Calculated properties

[r2SCAN] C15 Rh2La, point defect Ni_Rh, 1 in every 16 substituted: substitution energy E_sub = 0.45 eV
[LDA] Cu2P (Fm-3m): N(E) within ~0.2 eV of EF = 0.383 states/eV per atom, Fermi velocity averaged over the Fermi surface = 7.960 10⁵ m/s
[PBEsol] Ti3VC3 (Cmcm), neutral Ti interstitial, 28-atom cell, from the pure elements: energy of formation = 2.18 eV
[r2SCAN] AlScYMg (F-43m): N(E) within ~0.4 eV of EF = 0.605 states/eV per atom
[rVV10] TiSn3S6Se2 (P3m1), Sb substituting for Sn (site 3 of 3), 1 in 12 (remark: doubtful: the moment doesn't fit the electron count, so bands are partly filled on this k-mesh): calculated occupied-unoccupied gap = 0.000 eV
[PBEsol] LuNaSeS (P2/m): alloy formation enthalpy from the R-3m parent compounds NaLuSe2 and NaLuS2 = 11.17 meV atom⁻¹
[SCAN] BaSrRu2O6 (Imm2) (remark: doubtful): heat of formation = -2.02 eV per atom
[AM05] Cu3CoMo4Nb4Ti4 (P-43m): magnetization M = 0.05 μB/atom
[PBEsol] (11-20) AlCo3 surface (P-6m2), 5.1 Å thin film: workfunction = 4.36 eV
[HISS+SOC] SrCuInSe3 (P21/m), (010) surface, 6.1 Å film: calculated direct gap Eg,dir = 2.068 eV
[HSE06] Sn2GeSiO8 (Imm2), point defect F_i[0], 36 atoms/cell: calculated widest DOS gap near the Fermi level EF = 3.701 eV, calculated occupied-unoccupied gap = 3.701 eV, net spin magnetic moment per cell = 1 μ_B, largest local magnetic moment (spin contribution) = 0.573 μ_B
[LDA] SnGeB4O6F4 (Cm) (remark: doubtful: it includes the strain energy of another functional's geometry): alloy formation enthalpy from the P31m parent compounds SnB2O3F2 and GeB2O3F2 = 2.621 meV atom⁻¹
[optPBE-vdW] La2OSeF2 (R-3m): calculated widest DOS gap near the Fermi level EF = 2.726 eV, calculated occupied-unoccupied gap = 2.726 eV
[PBEsol] (010) CdMg5S6 surface (C2/m), 16.6 Å thin film: E_surf = 0.99 J m⁻²
[r²SCAN+D3(BJ)] BaGeAs2O8 (C2/m), point defect V_O[0] (site 3 of 3), 36 atoms per supercell, pure elements as reference (remark: doubtful: it includes the strain energy of another functional's geometry): energy of formation = 3.14 eV
[HSE06] Cu5Au, thin (10-10)-oriented layer, thickness ≈ 12 Å, indexed as {11-20} in the underlying hexagonal cell, Ni substituted for the outermost Cu: magnetization M = 0.22 μB/atom